Computed values

r2SCAN meta-GGA run on Li2MgSi [R-3m] finished: theoretical density = 1.71 g/cm^3, atomisation energy per atom = 2.64 eV atom⁻¹, electronic density of states at the Fermi level N(EF) = 0.057 per eV per atom
r2SCAN meta-GGA run on monoclinic KTbGeS4 [#4] finished: stabilisation energy of the polar phase relative to the non-polar reference = 11.8 meV per atom